{"compound": "Hg7S2Se2Te3", "space_group": "#160", "method": "PET-OMat-S+D3(BJ) (machine-learned potential)", "V/N [Å^3/atom]": 30.8}
{"compound": "NbP2", "space_group": "#12", "system": "(001)-plane biaxial strain: +3%", "method": "DFT-PBEsol", "V/N [Å^3/atom]": 16.2}